[LDA+SOC] Sr₂ZrPt₃Sb₄ (space group P-4m2): volume per atom = 23.2 Å3/atom
[LDA] Sc₄LiCu₂Zn (space group R-3m): volume per atom = 16.6 Å3/atom